Simulation summary

When wurtzite InSb (P63mc) (under +1.12% shear between [11-20] and [0001]) is calculated with BLYP, the E_strain is 0.222 meV atom⁻¹ and the shear stress component is 0.158 GPa.
We ran r²SCAN on MgO2Zn (Cm) (biaxial ε∥ = -0.8%, (001) plane) and found that its E_strain is 0.934 meV atom⁻¹ and its direction-averaged in-plane stress σip (positive for tension) is -1.517 GPa.
When γ-O2Se (Pmc21) (under +5.4% shear between [001] and [100]) is calculated with MACE-MPA-0+D3(BJ) (machine-learned potential), the E_strain is 1.186 meV atom⁻¹ and the shear stress component is 0.544 GPa.
When CdGa4SSb4 (R3m) (+2.4% [11-20] uniaxial strain, lateral dimensions fixed) is calculated with PBEsol, the E_strain is 4.226 meV atom⁻¹ and the uniaxial tensile stress (negative in compression) is 2.154 GPa.
When Al4Pt2TiW (Pmm2) (biaxial ε∥ = -2%, (001) plane) is calculated with PET-MAD-S 1.6 (machine-learned potential), the E_strain is 10.96 meV atom⁻¹ and the direction-averaged in-plane stress σip (positive for tension) is -6.012 GPa.
We ran SevenNet-l3i5 (machine-learned potential) on PbSb2O6 (P-31m) (+1.5% uniaxial strain along [1-100], other dimensions held) and found that its E_strain is 2.115 meV atom⁻¹ and its uniaxial tensile stress (negative in compression) is 2.933 GPa.
We ran r2SCAN0 on wurtzite PoZn (biaxial ε∥ = +3%, (0001) plane) and found that its E_strain is 17.09 meV atom⁻¹ and its direction-averaged in-plane stress σip (positive for tension) is 2.931 GPa.
We ran r²SCAN on SrPbMo2O8 (I-4) (+1.6% uniaxial strain along [001], other dimensions held) and found that its E_strain is 0.913 meV atom⁻¹ and its uniaxial tensile stress (negative in compression) is 1.593 GPa.
We ran r2SCAN+rVV10 on N-Nb2O5 (-3.6% (001) biaxial strain, out-of-plane dimension fixed) and found that its E_strain is 43.32 meV atom⁻¹ and its direction-averaged in-plane stress σip (positive for tension) is -13.78 GPa.
When β-cristobalite SiO2 (I-42d) (+1.2% biaxial strain in the (100) plane) is calculated with LDA, the E_strain is 1.248 meV atom⁻¹ and the direction-averaged in-plane stress σip (positive for tension) is 1.252 GPa.
When BiO2 (C2/c) (biaxial ε∥ = +3%, (100) plane) is calculated with r²SCAN (remark: doubtful: two programs disagree under PBEsol), the E_strain is 12.89 meV atom⁻¹.
When OZn (R3m) (biaxial ε∥ = -1%, (10-10) plane) is calculated with CHGNet 0.3.0 (machine-learned potential), the E_strain is 1.099 meV atom⁻¹ and the direction-averaged in-plane stress σip (positive for tension) is -1.447 GPa.
When Ba2Zn2GeSn (P-6m2) (+3% uniaxial strain along [0001], other dimensions held) is calculated with PBEsol (remark: doubtful), the E_strain is 5.002 meV atom⁻¹.
When PtRhW6 (P4/mmm) (+2% [001] uniaxial strain, lateral dimensions fixed) is calculated with PET-OMat-S (machine-learned potential), the E_strain is 6.184 meV atom⁻¹ and the uniaxial tensile stress (negative in compression) is 6.163 GPa.
When NZr6 (P-31m) (+1% strain applied along the [11-20] axis) is calculated with SevenNet-0 (machine-learned potential), the E_strain is 0.195 meV atom⁻¹ and the uniaxial tensile stress (negative in compression) is 0.265 GPa.
We ran r²SCAN on stannite Cu2GeHgS4 (biaxial ε∥ = +1%, (100) plane) and found that its E_strain is 0.982 meV atom⁻¹ and its direction-averaged in-plane stress σip (positive for tension) is 0.787 GPa.
When Pt2Si (P-62m) (under +1.5% shear between [1-100] and [11-20]) is calculated with MACE-MPA-0 (machine-learned potential), the E_strain is -0.020 meV atom⁻¹ and the shear stress component is -0.009 GPa.
When AgCdY2 (P4/mmm) (biaxial ε∥ = +1.2%, (001) plane) is calculated with mBEEF (remark: doubtful), the E_strain is 2.238 meV atom⁻¹.
When Al4GeSnTe2 (I-4) (+1.2% strain applied along the [110] axis) is calculated with MACE-MPA-0 (machine-learned potential), the E_strain is 0.717 meV atom⁻¹ and the uniaxial tensile stress (negative in compression) is 0.659 GPa.
When wurtzite-stannite Cu2MgS4Si (biaxial ε∥ = -0.75%, (100) plane) is calculated with MACE-MPA-0+D3(BJ) (machine-learned potential), the E_strain is 0.691 meV atom⁻¹ and the direction-averaged in-plane stress σip (positive for tension) is -0.810 GPa.
When GeIn2O6Zn (R3) (-2.4% strain applied along the [0001] axis) is calculated with r²SCAN, the E_strain is 3.970 meV atom⁻¹ and the uniaxial tensile stress (negative in compression) is -4.408 GPa.
When BaPbSn2O6 (Pmm2) (-3% biaxial strain in the (010) plane) is calculated with SevenNet-l3i5 (machine-learned potential), the E_strain is 23.96 meV atom⁻¹ and the direction-averaged in-plane stress σip (positive for tension) is -9.373 GPa.
We ran rVV10 on C16H4Br4N4 (P-1) (biaxial ε∥ = +1.2%, (100) plane) and found that its E_strain is 0.482 meV atom⁻¹ and its direction-averaged in-plane stress σip (positive for tension) is 0.453 GPa.
When SrCu2O3 (Pmmn) (-0.8% biaxial strain in the (010) plane) is calculated with PET-MAD-S 1.6 (machine-learned potential), the E_strain is 0.972 meV atom⁻¹ and the direction-averaged in-plane stress σip (positive for tension) is -1.478 GPa.